First-principles data

Ga5As4Sb in I-4, Cd substituting for Ga (next to 4 As), 1 in 20
functional: r2SCAN
remark: doubtful
substitution energy: 0.93 eV

Ti4CrGa3 in I4/mmm
functional: SOGGA
density of states within about 0.2 eV of the Fermi level: 0.776 states/eV per atom

α-NiMoO₄, W atom occupying a Mo lattice site (site 1 of 2), 1 in 4
functional: PBEsol
substitution energy: -0.64 eV

Sc₂ZrN₂ (scandium zirconium nitride) in R3̄m, No. 166
functional: PET-OMat-S (machine-learned potential)
formation energy: -1.56 eV/atom

CrAl8 in I4/mmm, (001) surface, 3.9 Å film
functional: PBEsol
net magnetic moment: 0.34 μB/atom

CoNi₄O₈ (cobalt nickel oxide) in C2/m, No. 12, Pt atom occupying a Ni lattice site (site 3 of 3), 1 in 8
functional: r2SCAN
lattice constant a: 9.858 Å
lattice constant b: 5.718 Å
lattice constant c: 5.683 Å
mean distance from the doped site to its 6 nearest neighbours: 1.994 Å
change in volume per atom: 3.245 %

MgGeAsP in I2₁2₁2₁, No. 24
functional: HSE12
calculated band gap: 2.20 eV

Sr2PbO4-type Cd₂SnO₄ (110), 9.7 Å film
functional: PBEsol
ionization energy: 5.27 eV

Ba₆Pd₂Zn intermetallic in P3̄1m, No. 162
functional: r2SCAN
lattice constant a: 8.038 Å
lattice constant c: 7.652 Å
density: 4.274 g/cm³
mean distance to the nearest neighbour: 3.210 Å
shortest distance between two atoms: 3.181 Å

YAl in Pm-3m, (110) surface, 5.0 Å film
functional: HSEsol
remark: doubtful: it includes the strain energy of another functional's geometry
surface energy: 1.23 J/m2

CsKS (cesium potassium sulfide) in Pnma, No. 62
functional: HSE06
mean electron effective mass: 0.30 m_e

TaH₂ (tantalum hydride) in Fm3̄m, No. 225, (111) surface plane, 15.6 Å film
functional: r2SCAN+SOC
calculated band gap: 0.00 eV

Ca₃CuN₂O (110) in P4/mmm, No. 123, 9.8 Å film
functional: PBEsol
work function: 3.36 eV

SrCa3Ag8 in C2
functional: r2SCAN
density: 6.252 g/cm³
mean distance to the nearest neighbour: 2.906 Å
lattice constant a: 8.773 Å
lattice constant b: 8.179 Å
lattice constant c: 8.736 Å
β of the conventional cell: 114.9 °

Ga₅Al₃N₇P in P3m1, No. 156, Fe atom occupying a Ga lattice site (site 2 of 5), 6.67% Fe
functional: SOGGA11
remark: doubtful: the moment doesn't fit the electron count, so bands are partly filled on this k-mesh
net spin moment of the cell: 4.059 μB
largest spin moment on one atom: 3.381 μB

Mg₈PdAu₂ intermetallic in Immm, No. 71, (001) surface plane, 12.5 Å film
functional: PET-OMat-S (machine-learned potential)
surface energy: 0.83 J/m2